Crystal, Symmetry, System, Functional, Remark, Result
ordered Zn2Si0.5Ge0.5O4, C2/m, -, SevenNet-l3i5+D3(BJ) (machine-learned potential), -, wavenumber of the lowest-lying optical phonon at the Brillouin zone centre (negative if imaginary) 85.87 cm-1
Cr3Ir4, I4/mmm, -, PET-OMat-S (machine-learned potential), -, wavenumber of the lowest-lying optical phonon at the Brillouin zone centre (negative if imaginary) 37.28 cm-1
K2I3BrF2, I4mm, -, GGA-PBEsol, -, wavenumber of the lowest-lying optical phonon at the Brillouin zone centre (negative if imaginary) 37.03 cm-1
PtPd3Ni2Si3, Amm2, -, PET-OMat-S (machine-learned potential), -, wavenumber of the lowest-lying optical phonon at the Brillouin zone centre (negative if imaginary) 87.16 cm-1
UPt2P2, P4/nmm, -, MACE-MPA-0 (machine-learned potential), -, wavenumber of the lowest-lying optical phonon at the Brillouin zone centre (negative if imaginary) -45.16 cm-1
La4NiPdSn8, Cm, -, MACE-MPA-0 (machine-learned potential), -, wavenumber of the lowest-lying optical phonon at the Brillouin zone centre (negative if imaginary) 31.17 cm-1
Fe3Ir8, C2/m, -, GGA-PBEsol, -, wavenumber of the lowest-lying optical phonon at the Brillouin zone centre (negative if imaginary) 76.93 cm-1
In2AlPAs2, P3m1, -, PET-OMat-S+D3(BJ) (machine-learned potential), -, wavenumber of the lowest-lying optical phonon at the Brillouin zone centre (negative if imaginary) 29.75 cm-1
C5H5NO3S, P21/c, at 4 GPa, rVV10, -, wavenumber of the lowest-lying optical phonon at the Brillouin zone centre (negative if imaginary) 34.37 cm-1
HfGeO4 (hafnium germanate), Cmmm, -, rev-vdW-DF2, -, wavenumber of the lowest-lying optical phonon at the Brillouin zone centre (negative if imaginary) 125.4 cm-1; strong optical absorption onset E_onset at 10 μm⁻¹ 4.778 eV; reflectivity at 589 nm 15.61 %; refractive index at 589 nm 2.306; extinction coefficient k at 589 nm 0.013; refractive index at 193 nm 2.415
AlB2-type vanadium diboride, -, -0.8% biaxial strain in the (0001) plane, r²SCAN, -, wavenumber of the lowest-lying optical phonon at the Brillouin zone centre (negative if imaginary) 485.8 cm-1
BaCu2S2, I4/mmm, +5.4% shear strain between [001] and [100], r²SCAN, doubtful: the differences between the cells may be largely numerical noise or rounding, wavenumber of the lowest-lying optical phonon at the Brillouin zone centre (negative if imaginary) 66.78 cm-1
PdTe (palladium monotelluride), Fm-3m, "+1.5% biaxial strain in the (001) plane, other dimensions held", r²SCAN, -, wavenumber of the lowest-lying optical phonon at the Brillouin zone centre (negative if imaginary) 120.5 cm-1
Co3Ag4Cu, P2/m, -, EAM (force field), -, wavenumber of the lowest-lying optical phonon at the Brillouin zone centre (negative if imaginary) 39.03 cm-1
Sc3ZrPd2, P4/mmm, -, MACE-MPA-0 (machine-learned potential), -, wavenumber of the lowest-lying optical phonon at the Brillouin zone centre (negative if imaginary) 72.56 cm-1
CaNi2Sb2, C2/m, -, PET-OMat-S (machine-learned potential), -, wavenumber of the lowest-lying optical phonon at the Brillouin zone centre (negative if imaginary) 23.32 cm-1
Ni2Co3Ge, P-3m1, -, MACE-MPA-0 (machine-learned potential), -, wavenumber of the lowest-lying optical phonon at the Brillouin zone centre (negative if imaginary) 50.56 cm-1
VAu2, P6/mmm, -, r²SCAN, not the ground state; doubtful, wavenumber of the lowest-lying optical phonon at the Brillouin zone centre (negative if imaginary) 29.82 cm-1
ordered In0.2Ga0.8As0.8Sb0.2, Cm, -, SevenNet-l3i5 (machine-learned potential), -, wavenumber of the lowest-lying optical phonon at the Brillouin zone centre (negative if imaginary) 54.83 cm-1
PtPd2Au, P4/mmm, -, PET-OMat-S (machine-learned potential), -, wavenumber of the lowest-lying optical phonon at the Brillouin zone centre (negative if imaginary) 67.17 cm-1
Nb3Mo2Rh, Cmmm, -, MACE-MPA-0 (machine-learned potential), -, wavenumber of the lowest-lying optical phonon at the Brillouin zone centre (negative if imaginary) 109.6 cm-1
KFeTa2O6, Fm-3m, -, GGA-PBEsol, not the ground state, wavenumber of the lowest-lying optical phonon at the Brillouin zone centre (negative if imaginary) -171.0 cm-1
LiOsAs2O6, R3, -, SevenNet-0 (machine-learned potential), -, wavenumber of the lowest-lying optical phonon at the Brillouin zone centre (negative if imaginary) 67.99 cm-1
Cu4Ba2SrCaBi4, C2/m, -, SevenNet-0 (machine-learned potential), -, wavenumber of the lowest-lying optical phonon at the Brillouin zone centre (negative if imaginary) 23.99 cm-1